First-principles data

Ag1 Mo1 (space group R-3m) | EAM (force field) | modulus of rigidity (Hill average): 38.67 GPa | polycrystalline Young's modulus (Hill): 105.6 GPa | E − E(Pmma): -129.5 meV atom⁻¹ | Voigt-Reuss-Hill Poisson ratio ν<sub>VRH</sub>: 0.365 | speed of sound (longitudinal, polycrystalline): 4.327 km/s | transverse elastic wave velocity in the polycrystal: 1.994 km/s